tetragonal NbFr2SeBr5 (I4mm, no. 107), He_i (q = 0) center, 36-atom supercell, referenced to the pure elements | r²SCAN+SOC (remark: doubtful: it includes the strain energy of another functional's geometry) | ΔE_f: 0.15 eV
monoclinic RuK2Br6 (C2/m, no. 12), V_Br (q = 0) center (2-fold site), 36-atom supercell, referenced to the pure elements | r2SCAN | ΔE_f: 1.43 eV
hexagonal In2Pt3Mg3 (P6_3/mcm, no. 193), B_i (q = 0) center, 32-atom supercell, referenced to the pure elements | r2SCAN | ΔE_f: 0.76 eV
Rb2LiAlH6 (P-3m1), neutral F interstitial, 60-atom cell, from the pure elements | r2SCAN | ΔE_f: -3.35 eV